formula, space group, system, theory, remark, result
tetragonal Bi1 Ca1 I1 O2(100) slab, I4mm, 6.0 Å thick layer, TASK, -, conduction band minimum below the vacuum level 2.5 eV
trigonal Ba1 Ga1 H1 Sn1(11-20) slab, P3m1, 11.3 Å thick layer, DFT-PBEsol, -, VBM depth below vacuum 3.8 eV
TaSn2Se6, C2/m, "sheet, 2 layers", HSE06+D3(BJ), -, electronic density of states near the Fermi level (within about 0.2 eV) 0.146 states/eV per atom
rhombohedral Ca1 Cl6 Na2 Pb1, R3, -, DFT-r2SCAN, -, calculated maximum gap around the Fermi energy 4.825 eV; calculated E_LUMO − E_HOMO 4.825 eV
hexagonal In1 Pd3(0001) slab, P6₃/mmc, 6.8 Å thick layer, DFT (LDA), doubtful, WF 5.2 eV
orthorhombic Ca1 P1 Pt1, Pmc2₁, -, DFT-PBEsol, -, formation energy from the elements -1.2 eV/atom
NaMg2InSe4, I-42m, "(100) surface, 9.4 Å film", DFT-r2SCAN, -, calculated min. direct gap 1.839 eV
melanothallite (Cu₂OCl₂), -, "N incorporated on the O sublattice, 1 of 6 replaced", DFT-PBEsol, -, electronic density of states near the Fermi level (within about 0.4 eV) 0.638 states/eV per atom
orthorhombic N2 O1 Zr6(001) slab, Pnnm, 4.9 Å thick layer, HISS, -, calculated band gap 0.0 eV
HfIrCuAl, F-43m, "(110) surface, 6.6 Å film", DFT-HSE06, doubtful: it includes the strain energy of another functional's geometry, surface energy γ 1.8 J/m2
tetragonal Ag1 Cr1 Pd2, P4/mmm, -, DFT-PBEsol, -, single-crystal elastic constant C13 140.0 GPa; single-crystal elastic constant C33 218.4 GPa; single-crystal elastic constant C44 103.1 GPa; maximum local spin moment 3.253 μB; Poisson's ratio from the Hill-averaged bulk and shear moduli 0.310; aggregate compressional wave velocity VP 4.945 km s⁻¹
rhombohedral Hf1 O6 Pb2 Sn1, R3, "neutral Pb vacancy (site 1 of 2), 30-atom supercell, referenced to the pure elements", DFT-PBEsol, -, energy of formation 4.1 eV
triclinic Ba2 N3 P1(001) slab, P-1, 18.8 Å thick layer, DFT-PBEsol, -, calculated band gap 1.8 eV
hexagonal H1 S1 Sc1(11-20) slab, P-6m2, 3.5 Å thick layer, HSE03, -, calculated min. direct gap 1.181 eV
monoclinic Cd1 Mg3 S8 Zn4, Cm, -, DFT-HSE06, -, calculated maximum gap around the Fermi energy 3.302 eV; calculated E_LUMO − E_HOMO 3.302 eV
Au1 Pt1 Ti1, -, "slab cut parallel to the (001) plane, slab thickness of about 8 Å, indexed in the ordered cell, Au atoms nearest the surface replaced with Cu", DFT-HSE06, -, calculated band gap 0.0 eV
tetragonal Ag4 Al3 Ca2 Mg1, P-4m2, -, PET-OMat-S (machine-learned potential), -, VRH shear modulus G 12.34 GPa; Hill-averaged Young's modulus 34.40 GPa; single-crystal elastic constant C11 56.13 GPa; single-crystal elastic constant C12 48.42 GPa; single-crystal elastic constant C13 55.89 GPa; single-crystal elastic constant C33 76.88 GPa
rhombohedral Hf1 N4 Nb1 Zr2, R-3m, -, r2SCAN+SOC, doubtful: it includes the strain energy of another functional's geometry, formation energy from the elements -1.7 eV/atom
orthorhombic Br1 Cl1 Cs4 N6, Cmmm, -, DFT-HSE06, -, mean atomic volume 28 Å³ per atom
cubic Al1 Co2 Si1, Fm-3m, -, DFT-PBEsol, -, mean atomic volume 11 Å³ per atom
MoSi2-type Cr₂Al, -, "Ga incorporated on the Al sublattice, 1 of 9 replaced", OFR2, "doubtful: the average over energy may be far from the value at the Fermi level itself, and can even change the other way", electronic density of states near the Fermi level (within about 0.4 eV) 0.761 states/eV per atom
TiMo3Se8, Pmm2, "As substituting for Se (site 3 of 4), 1 in 16", rVV10, -, electronic density of states near the Fermi level (within about 0.4 eV) 0.556 states/eV per atom
ScAgZn2, Fm-3m, "(110) surface, 18.0 Å film", OFR2, -, electronic density of states near the Fermi level (within about 0.2 eV) 0.393 states/eV per atom
trigonal Ga3 O14 Sb1 Si2 Sr3, P321, -, N12, -, average electronic part of the relative permittivity 3.128; polarization-averaged long-wavelength refractive index 1.768
tetragonal Ir2 Ta1 Zr1, P4/mmm, -, DFT-PBEsol, without LO-TO splitting, highest phonon wavenumber at q = 0 (without LO–TO splitting) 201 1/cm
YZr4O9, P1, "S substituting for O (site 4 of 9), 5.56% S", DFT-r2SCAN, "doubtful: the average over energy may be far from the value at the Fermi level itself, and can even change the other way", electronic density of states near the Fermi level (within about 0.4 eV) 0.194 states/eV per atom
orthorhombic Ge2 Pb1 Sr2(100) slab, Cmmm, 8.1 Å thick layer, rev-vdW-DF2, doubtful: it includes the strain energy of another functional's geometry, surface energy γ 0.8 J/m2
tetragonal Al4 In1 La2 Zn3, P-4m2, -, DFT-PBEsol, -, electronic density of states near the Fermi level (within about 0.4 eV) 0.267 states/eV per atom
rhombohedral As1 Br6 K1 Li2, R-3, -, PET-OMAD-S (machine-learned potential), without LO-TO splitting, highest phonon wavenumber at q = 0 (without LO–TO splitting) 291 1/cm
monoclinic Lu1 O4 Y1(010) slab, Cm, 5.4 Å thick layer, DFT-HSE06, -, nearest-neighbor distance averaged over all atoms 1.918 Å; z_max − z_min of the slab's atomic positions 3.690 Å; shortest interatomic distance 1.436 Å
Sc2NbZn, P4/mmm, "(110) surface, 6.5 Å film", rVV10, -, WF 3.8 eV
Sc3NiGa2Al3, P31m, "Hg substituting for Ga, 1 in 6", DFT-r2SCAN, -, energy of substitution 0.8 eV